First-principles data

[LAK on r2SCAN geometries] amorphous InGaZnO4 (cooled at 3 K/ps), O atom (neighbours In at 2.05 Å (which has 5 O), In at 2.06 Å (4 O), In at 2.17 Å (5 O); 3.0 Å from the defect) at an O vacancy (charge +2; the missing O was bonded to 2 In, 1 Ga and 1 Zn; nearest metals In at 2.4 Å, In at 2.5 Å, Zn at 2.5 Å, Ga at 2.9 Å and Ga at 3.4 Å) (remark: such values missed their lab check; a learned potential made the glass): NQCC C_Q for ¹⁷O = 6.01 MHz, quadrupole asymmetry parameter η = 0.36
[LAK on r2SCAN geometries] amorphous In2O3, O atom (bonded to 3 In; 3.28 Å from the defect) at an O vacancy (charge 0; the missing O was bonded to 3 In; nearest metals In at 1.8 Å, In at 1.8 Å, In at 2.5 Å, In at 3.4 Å and In at 3.7 Å) (remark: such values missed their lab check; a learned potential made the glass): NQCC C_Q for ¹⁷O = 3.96 MHz